First-principles data

DFT (r2SCAN) predicts that the OsCeSi3 (1 0 0) surface (I4mm) (thickness t = 10.4 Å) has a work function of 4.22 eV.
optB88-vdW predicts that the Ga2Co3Ge2 (1 0 0) surface (Immm) (thickness t = 9.7 Å) has a work function of 4.85 eV.
rev-vdW-DF2 predicts that the (110) surface of Pd2AgSn (Fm-3m) (9.0 Å film) has a work function of 4.91 eV.
DFT (r2SCAN) predicts that the Sn4CdTe5 (0 0 1) surface (I4/mmm) (thickness t = 15.5 Å) (remark: doubtful) has a work function of 4.41 eV.
HISS gives a (001) thin film of BiAuTe (about 10 Å thick, orientation given in the ordered crystal's axes, with arsenic in place of the outermost bismuth) (remark: doubtful: this k-mesh is coarse for a metal) a work function of 4.88 eV.
DFT (r2SCAN) gives the CuNiCa2 (11-20) surface (R3m) (thickness t = 6.1 Å) a work function of 3.27 eV.
PBEsol+D3 gives the Ag3LaSb2 (10-10) surface (P-3m1) (thickness t = 4.0 Å) a work function of 3.72 eV.
HSEsol gives a (010) thin film of Ru2WV3 (approximately 13 Å thick, {110} in cubic notation) a work function of 5.02 eV.
DFT-LDA gives the (10-10) surface of Ag5Cu4 (P31m) (8.3 Å film) a work function of 4.65 eV.
DFT (r2SCAN) gives the AgAu2PdCa4 (11-20) surface (R-3m) (thickness t = 12.6 Å) a work function of 2.86 eV.
DFT (PBEsol) gives the NbTaCN (11-20) surface (P3m1) (thickness t = 4.5 Å) a work function of 4.13 eV.
hybrid DFT (HSE06) predicts that the (11-20) surface of IrNi2Sb6 (P-31m) (6.6 Å film) has a work function of 4.61 eV.
DFT (r2SCAN) predicts that the Ga5PdRh4 (1 0 1) surface (P4/mmm) (thickness t = 11.6 Å) has a work function of 4.08 eV.
Experiment gives Cu3Ge (Pmmn) a work function of 4.47 eV (epitaxial film on sapphire, average value, Kelvin probe force microscopy). hybrid DFT (HSE06) gives the copper germanide (3 1 1) surface (Pm-3m) (thickness t = 5.5 Å) a work function of 4.41 eV.
r2SCAN+SOC predicts that the CuGeAsSe (11-20) surface (R3m) (thickness t = 5.9 Å) has a work function of 5.29 eV.
DFT (PBEsol) gives a (001) film of Mg3PtPd (about 9 Å thick ({110} on the underlying tetragonal axes), with Zn for the outermost Mg) a work function of 4.71 eV.
rVV10 gives a freestanding sheet of ReMo2S5Te (Cm) (1-layer-thick film) (remark: doubtful) a work function of 4.81 eV.
DFT (PBEsol) gives the CoFe2B2 (1 0 1) surface (P4/mbm) (thickness t = 5.0 Å) a work function of 4.61 eV.
DFT (r2SCAN) gives the GaRh2V (1 1 0) surface (P4/mmm) (thickness t = 3.9 Å) a work function of 4.61 eV.
DFT (r2SCAN) gives the (100) surface of Pt5NiGeSi2 (I-4m2) (7.8 Å film) a work function of 5.03 eV.
DFT (r2SCAN) predicts that the AlZn2PtY4 (11-20) surface (R-3m) (thickness t = 7.5 Å) has a work function of 3.63 eV.
DFT (r2SCAN) predicts that the Cu2HfSi2 (1 0 0) surface (I4/mmm) (thickness t = 7.4 Å) has a work function of 4.76 eV.
DFT (PBEsol) gives the AuPd4Sc (1 0 0) surface (Cmmm) (thickness t = 6.0 Å) a work function of 4.61 eV.
DFT (PBEsol) gives the Co4Fe5Ge (1 0 0) surface (C2/m) (thickness t = 11.5 Å) a work function of 4.48 eV.
r2SCAN+SOC gives the (100) surface of PdAg2 (Pnma) (11.5 Å film) a work function of 4.42 eV.
DFT-LDA predicts that a (100) thin film of Pt2FeTi (approximately 8 Å in thickness, {110}-oriented in the parent tetragonal frame, nickel in place of the outermost iron) (remark: doubtful) has a work function of 4.52 eV.
hybrid DFT (HSE06) gives the AgAuLa2Mg4 (1 1 0) surface (Amm2) (thickness t = 4.0 Å) a work function of 2.59 eV.
DFT (r2SCAN) predicts that the (11-20) surface of Ba2RhNi (R3m) (6.4 Å film) has a work function of 2.26 eV.
In the lab, ZrSi2 (Cmcm) shows a work function of 3.9 eV. SCAN+rVV10 gives the C49 zirconium disilicide (1 0 0) surface (thickness t = 5.5 Å) a work function of 4.52 eV.
DFT (r2SCAN) predicts that the (100) surface of YScCu (P4/nmm) (11.1 Å film) has a work function of 2.88 eV.
DFT (r2SCAN) predicts that the Al3Nb5 (1 0 1) surface (I4/mcm) (thickness t = 4.5 Å) has a work function of 3.97 eV.
hybrid DFT (HSE06) predicts that the Ru6Hf2C (1 1 1) surface (Fm-3m) (thickness t = 18.3 Å) has a work function of 4.53 eV.